crystal & space group & case & theory & result \\
\hline
Be$_{4}$Se$_{3}$O & Amm2 & - & r2SCAN+D3(BJ) & lowest optical-branch frequency at the BZ center (negative for an imaginary mode) -373.8 1/cm; ε$_{∞}$ (isotropic average) 5.241; long-wavelength refractive index n$_{∞}$ averaged over polarisation directions 2.289 \\
Al$_{2}$B$_{3}$N$_{5}$ & Imm2 & (001) biaxial strain, ε = -1% & r2SCAN & lowest optical-branch frequency at the BZ center (negative for an imaginary mode) 254.8 1/cm; lattice thermal conductivity (κ$_{xx}$ + κ$_{yy}$ + κ$_{zz}$)/3 at 300 K 111.1 W/(m K); average lattice thermal conductivity of the isotopically pure crystal at 300 K 115.7 W/(m K) \\
CsNaPH & P3m1 & under an applied pressure of 3 GPa & DD-r2SCANH & computed energy band gap 3.04 eV \\
MnCo5Sb & P4/mmm & - & MACE-MPA-0 (machine-learned potential) & cell volume per atom 13.0 Å3/atom \\
Ba$_{2}$CN$_{2}$O & R-3m & - & HSE06 & cell volume per atom 20.3 Å3/atom \\
Ta$_{2}$TiCo$_{9}$ & P-3m1 & (0001) biaxial strain, ε = +3% & HSE06 & cell volume per atom 11.9 Å3/atom \\
GaPO$_{2}$S$_{2}$ & P1 & - & EV93 & computed smallest direct gap 3.735 eV \\
BaAlGaB$_{2}$O$_{7}$ & R3 & - & PET-OMat-S (machine-learned potential) & cell volume per atom 15.7 Å3/atom \\
BeZnGe$_{2}$As$_{4}$ & I-4 & -1% strain applied along the [110] axis & HSE06 & computed energy band gap 1.23 eV \\
KAgF2 & P63/mmc & +3% biaxial strain in the (11-20) plane & r2SCAN+D3(BJ) & lowest optical-branch frequency at the BZ center (negative for an imaginary mode) 24.17 1/cm; ε$_{∞}$ (isotropic average) 2.568; long-wavelength refractive index n$_{∞}$ averaged over polarisation directions 1.603 \\
Sr$_{3}$N$_{2}$ & P-3m1 & - & revTPSS & cell volume per atom 25.1 Å3/atom \\
GaPOSe$_{3}$ & P1 & - & r2SCAN & static relative permittivity 8.0 \\